Simulation summary

alpha-quartz SiO$_{2}$, N–Ga defect pair (N$_\text{O}$–Ga$_\text{Si}$), charge -1, spin 1/2, about C1 symmetry, nucleus: O with 1 Si at 1.58 Å and 1 Ga at 1.81 Å, 2.98 Å from the atom with the most spin by HSE → smallest-magnitude principal value of the ¹⁷O hyperfine tensor 0.69 MHz, ¹⁷O A-tensor eigenvalue of intermediate magnitude 0.81 MHz, ¹⁷O A-tensor eigenvalue of largest magnitude -3.29 MHz, core correction A$_{1c}$ to the ¹⁷O Fermi-contact hyperfine coupling 0.80 MHz
ferroelectric orthorhombic HfO$_{2}$, substitutional C on the O site (C$_\text{O}$), charge +3, spin 1/2, on the O site with 4 Hf at a mean 2.18 Å, about C1 symmetry, nucleus: O with 4 Hf at 2.11 to 2.33 Å, 2.71 Å from the atom with the most spin by HSE (remark: the electron may be partly the host's own) → smallest-magnitude principal value of the ¹⁷O hyperfine tensor -14.0 MHz, ¹⁷O A-tensor eigenvalue of intermediate magnitude -14.2 MHz, ¹⁷O A-tensor eigenvalue of largest magnitude -31.0 MHz, core correction A$_{1c}$ to the ¹⁷O Fermi-contact hyperfine coupling 4.19 MHz